DFT results

compound	symmetry	system	method	remark	result
Cr8 Mo1	-	film with its surfaces parallel to the (101) planes, approximately 8 Å thick, {310} in cubic notation, with tungsten replacing the outermost chromium	HISS	-	WF 4.2 eV
MgPd4As2	P1	neutral Mg vacancy (12-fold site), 28-atom cell, from the pure elements	PBEsol	-	formation energy 2.0 eV
Pd1 Ru1 Si4	No. 166	aluminum atom occupying a silicon lattice site (4-fold site), x_Al = 25%	WC	-	DOS near EF (about ±0.4 eV) 0.495 states/eV per atom
Mg2 Pd9 Ta1	No. 123	zinc atom occupying a magnesium lattice site, 1/8 substitution	rev-vdW-DF2	-	DOS near EF (about ±0.4 eV) 0.700 states/eV per atom
Ag5Cu3	P4/mmm	Pb substituting for Ag (site 2 of 3), 1 in 20	SevenNet-l3i5 (machine-learned potential)	-	energy of substitution 0.5 eV
CsNaSb	I4/mmm	As substituting for Sb, 1 in 10	HSE06	-	energy of substitution 0.2 eV
Nb2 Pd9 Sb1	No. 123	neutral vacant niobium site, 24 atoms/cell	r2SCAN	-	DOS near EF (about ±0.4 eV) 0.434 states/eV per atom
Cd4SSe2Te	Amm2	-	vdW-DF-C09	doubtful: the gap is so narrow that the bands may be inverted	hole effective mass (harmonic mean over directions) 0.143 mₑ
In2Ga2PSb3	Cm	neutral In vacancy (site 3 of 4), 48-atom cell	PBEsol	-	theoretical E_LUMO − E_HOMO 0.000 eV
As1 Cs1 Cu1	No. 12	-	SevenNet-0 (machine-learned potential)	-	lowest zone-center optical phonon frequency (negative if imaginary) 27.13 cm⁻¹
Co1 Si3 Zr1	No. 65	(100) face, film thickness 3.8 Å	PBEsol+SOC	-	net spin moment 0.2 Bohr magnetons per atom
chalcopyrite CuInS2	I-42d	B substituting for Cu, 1 in 8	HSE06	doubtful	energy of substitution 3.5 eV